{"formula": "+1%-strained GaAs with one Al atom knocked off its site", "xc": "Our DFT code (PBE, frozen lattice)", "minimum kinetic energy an atom needs to be displaced from its lattice site [eV]": 7.43, "knock-on threshold electron energy [keV]": 84.4, "vacancy–interstitial pair formation energy [eV]": 6.26, "activation barrier for pair recombination [eV]": 1.17}
{"formula": "+1.5%-strained GaAs with one In atom knocked off its site", "xc": "VASP (LDA)", "minimum kinetic energy an atom needs to be displaced from its lattice site [eV]": 10.1, "knock-on threshold electron energy [keV]": 384, "vacancy–interstitial pair formation energy [eV]": 4.63, "ΔV_rel of the defect pair [Å3]": -2.47}